Simulation summary

r²SCAN on r²SCAN+rVV10 geometries run on adsorbate-free β-Si3N4(0001), Al atom (bonded to 3 N of the surface) of reacted AlMe3 (split into Al (on N) and 3 × CH3 (on Si)), coverage = 0.67/nm2 (remark: the surface is metastable, as it has a lower form; other products may be lower) finished: Q_Bader of Al (ground state) = 2.36 e, final-state partial charge on Al from Bader analysis, including the charge of the core hole = 2.50 e, Bader electrons gained by the adsorbate upon core-hole creation (overestimates the charge transfer) = 0.74
r2SCAN run on sapphire (Al2O3), O-site C, in the q = -2 charge state finished: Bader charge of one Al atom 3.9 Å from the defect center = 2.51 e
r²SCAN on r²SCAN+rVV10 geometries run on bare Cu(111), Al atom (bonded to 3 F, and to Cu of the surface) of intact adsorbed AlF3, coverage 1.14 per nm² finished: Q_Bader of Al (ground state) = 2.41 e, final-state partial charge on Al from Bader analysis, including the charge of the core hole = 2.21 e, Bader electrons gained by the adsorbate upon core-hole creation (overestimates the charge transfer) = 1.10
r²SCAN on r²SCAN+rVV10 geometries run on bare AlN(10-10), surface Al atom (bonded to 3 N, and to Cl of the adsorbate; level with the adsorbate-free surface's top heavy atom) beside reacted SiH2Cl2 (split into ClH2Si (on Al and N) and Cl (on Al)), coverage 1.08 per nm² (remark: other products may be lower) finished: Q_Bader of Al (ground state) = 2.41 e, final-state partial charge on Al from Bader analysis, including the charge of the core hole = 2.67 e